Calculated properties

We ran RPBE ΔSCF on r2SCAN+rVV10 geometries on a surface Ru atom (bonded to 6 Al and 4 Ru, and to Si of the adsorbate; level with the adsorbate-free surface's top heavy atom) beside reacted SiI4 (split into ISi (on Ru) and 3 × I (on Ru)) on clean RuAl(110) surface (coverage 1.00 per nm²) (remark: its lab check passed, but had no case like this; other products may be lower) and found that its EB(Ru 3d5/2) − EB(substrate Ru 3d5/2) is 0.15 eV.